First-principles data

* SiCl-covered Ru(0001), in-plane cell area 1.02 nm²: optB88-vdW//rev-vdW-DF2 mean formation energy per adsorbate (1.0 per nm², against SiH4(g), HCl(g) and H2(g)) -2.55 eV, mean formation energy per adsorbate (3.9 per nm², against SiH4(g), HCl(g) and H2(g)) -2.62 eV, mean formation energy per adsorbate (5.9 per nm², against SiH4(g), HCl(g) and H2(g)) -2.61 eV, mean formation energy per adsorbate (7.9 per nm², against SiH4(g), HCl(g) and H2(g)) -2.60 eV, mean formation energy per adsorbate (8.8 per nm², against SiH4(g), HCl(g) and H2(g)) -2.47 eV, mean formation energy per adsorbate (9.8 per nm², against SiH4(g), HCl(g) and H2(g)) -2.33 eV